Simulation summary

Within GGA-PBE, CdAl7 in P4/mmm is found to have a DOS within ~0.2 eV of E_F of 0.421 states/eV per atom.
Within rev-vdW-DF2, MoSn₂S₆ in C2/m ([100] axis strained uniaxially by +2%) is found to have a DOS within ~0.2 eV of E_F of 0.459 states/eV per atom, a degree of spin polarisation around E_F of 35.66 %, a largest atomic spin magnetic moment of 0.479 μB, a strain energy of 3.113 meV per atom and a uniaxial stress (+ tensile, − compressive) of 2.391 GPa.
HfN in P6₃/mmc was studied in GGA-PBEsol, where its DOS within ~0.2 eV of E_F equals 0.262 states/eV per atom.
CoCu in P6̄m2 was studied in GGA-PBE, where its DOS within ~0.2 eV of E_F equals 0.981 states/eV per atom, its Fermi-surface average of v_F equals 3.255 10⁵ m/s, its degree of spin polarisation around E_F equals -65.86 % and its largest atomic spin magnetic moment equals 1.562 μB.
Within GGA-PBE, an atomically thin sheet of TiCl₃ (at the lattice parameters of AlCl₃) is found to have a DOS within ~0.2 eV of E_F of 0.714 states/eV per atom, a degree of spin polarisation around E_F of 100 % and a largest atomic spin magnetic moment of 0.746 μB.
Within r²SCAN, Zr₃Mo₃Bi₂ in R32 (remark: doubtful) is found to have a DOS within ~0.2 eV of E_F of 0.518 states/eV per atom.
Sn3TeSe5 in P3m1 (on the lattice of Pt3TeSe5) was studied in LDA, where its DOS within ~0.2 eV of E_F equals 0.303 states/eV per atom.
Within r²SCAN, FeCo₂Ni in P4/mmm (at the lattice parameters of FePt₂Ni) is found to have a DOS within ~0.2 eV of E_F of 0.821 states/eV per atom, a degree of spin polarisation around E_F of -71.08 % and a largest atomic spin magnetic moment of 3.229 μB.
Within LDA, ZrTi₂Zn₂Sn₂ in Fmmm (at the lattice parameters of ZrTi₂Cd₂Sn₂) is found to have a DOS within ~0.2 eV of E_F of 0.765 states/eV per atom.
Within GGA-PBE, Sc₂TaVAl₂As₂ in Pm (P = 3 GPa) is found to have a DOS within ~0.2 eV of E_F of 0.341 states/eV per atom.
Within r²SCAN, Hf₃Nb₃C₄ in P3m1 (P = 8 GPa) is found to have a DOS within ~0.2 eV of E_F of 0.540 states/eV per atom.
Within GGA-PBE, LaNi₂BiSi in I4mm is found to have a DOS within ~0.2 eV of E_F of 0.601 states/eV per atom.
Within r²SCAN, Ca₂TiRuO₆ in P4/mmm is found to have a DOS within ~0.2 eV of E_F of 0.311 states/eV per atom.
SbTaSe₄ in P6̄m2 was studied in LDA, where its DOS within ~0.2 eV of E_F equals 0.650 states/eV per atom.
LiCaGa in P6̄m2 was studied in r²SCAN, where its DOS within ~0.2 eV of E_F equals 0.746 states/eV per atom.
Within GGA-PBE, L12 Pt3Ga in Pm-3m (on the lattice of Pt3Al) is found to have a DOS within ~0.2 eV of E_F of 0.682 states/eV per atom, a Fermi-surface average of v_F of 3.422 10⁵ m/s, an arithmetic mean of the Voigt and Reuss shear moduli of 84.65 GPa, an E_VRH of 226.8 GPa, a C11 of 320.0 GPa and a C12 of 193.0 GPa.
An atomically thin sheet of NbMoS₃Se (uniaxial strain ε_xx = +1.5%, x ∥ shortest lattice vector) was studied in GGA-PBE, where its DOS within ~0.2 eV of E_F equals 0.454 states/eV per atom, its strain energy equals 2.239 meV per atom and its 2D uniaxial stress σ (positive in tension) equals 1.473 N/m.
Pd₂Co₂GeSi in P6̄m2 was studied in GGA-PBEsol (remark: not the ground state), where its DOS within ~0.2 eV of E_F equals 0.734 states/eV per atom, its degree of spin polarisation around E_F equals -22.82 % and its largest atomic spin magnetic moment equals 0.519 μB.
CoNi₃Si₄ in Pm (P = 12 GPa) was studied in WC, where its DOS within ~0.2 eV of E_F equals 0.285 states/eV per atom.
Within LDA, MoHfS₄ in P6̄m2 is found to have a DOS within ~0.2 eV of E_F of 0.209 states/eV per atom, an arithmetic mean of the Voigt and Reuss shear moduli of 28.74 GPa, an E_VRH of 74.36 GPa, a C11 of 183.1 GPa, a C12 of 76.42 GPa and a C13 of 13.77 GPa.
Within GGA-PBEsol, La₂NiZnSb₄ in P4̄m2 (P = 4 GPa) is found to have a DOS within ~0.2 eV of E_F of 0.305 states/eV per atom.
Within GGA-PBEsol, Pd₂CuIn in P6̄m2 (P = 4 GPa) is found to have a DOS within ~0.2 eV of E_F of 0.527 states/eV per atom.
MoP in I4₁md was studied in LDA, where its DOS within ~0.2 eV of E_F equals 0.583 states/eV per atom and its Fermi-surface average of v_F equals 4.053 10⁵ m/s.
ZrNbO₄ in P4/mmm ([001] axis strained uniaxially by +2.4%) was studied in r²SCAN, where its DOS within ~0.2 eV of E_F equals 0.767 states/eV per atom, its strain energy equals 8.333 meV per atom and its uniaxial stress (+ tensile, − compressive) equals 10.79 GPa.
RuNiGe₂ in P2₁/m (under biaxial strain of +2.4% in the (001) plane) was studied in GGA-PBEsol, where its DOS within ~0.2 eV of E_F equals 0.420 states/eV per atom, its strain energy equals 11.61 meV per atom and its mean biaxial stress (tension positive) equals 5.665 GPa.
Within GGA-PBE, Mg2AgCd in Fm-3m (at 2 GPa) is found to have a DOS within ~0.2 eV of E_F of 0.263 states/eV per atom and a Fermi-surface average of v_F of 13.00 10⁵ m/s.
Within vdW-DF-C09, B2 MgAg in Pm-3m (+1.5% biaxial strain in the (111) plane, other dimensions held) is found to have a DOS within ~0.2 eV of E_F of 0.289 states/eV per atom, a Fermi-surface average of v_F of 12.96 10⁵ m/s, a strain energy of 4.745 meV per atom and a mean biaxial stress (tension positive) of 2.645 GPa.
BaTaS₃ in P6₃/mmc (at the lattice parameters of BaTiS₃) was studied in GGA-PBE, where its DOS within ~0.2 eV of E_F equals 0.282 states/eV per atom.
TiS in P6₃/mmc ([0001] axis strained uniaxially by -1.6%) was studied in GGA-PBE, where its DOS within ~0.2 eV of E_F equals 0.617 states/eV per atom.
Within GGA-PBEsol, MoGaAs in I4mm (under biaxial strain of +1.6% in the (110) plane) is found to have a DOS within ~0.2 eV of E_F of 0.245 states/eV per atom, a Fermi-surface average of v_F of 3.593 10⁵ m/s, a strain energy of 8.815 meV per atom and a mean biaxial stress (tension positive) of 5.635 GPa.
TaMoCo₆ in P6̄m2 was studied in GGA-PBEsol, where its DOS within ~0.2 eV of E_F equals 0.959 states/eV per atom.
ordered VS₀.₅Se₁.₅ in P3m1 (under biaxial strain of -2% in the (0001) plane) was studied in r2SCAN+rVV10, where its DOS within ~0.2 eV of E_F equals 0.138 states/eV per atom, its degree of spin polarisation around E_F equals -26.61 % and its largest atomic spin magnetic moment equals 1.027 μB.